Simulation summary

According to PBE0-D3(BJ)//ωB97X-D3(BJ), e + SiF(OH)2 → OH + SiF(OH)+ + 2e (dissociative ionization, gas phase) (remark: not checked against measurements) has a thermochemical threshold energy at 0 K of 13.17 eV.
At the r²SCAN-D4//ωB97X-D3(BJ) level, the gas-phase dissociative ionization e⁻ + HfCl2(OMe)2 → HfCl2(OMe) + OCH3⁺ (rearranged) + 2 e⁻ (remark: not checked against measurements) shows a thermochemical threshold energy at 0 K of 12.49 eV.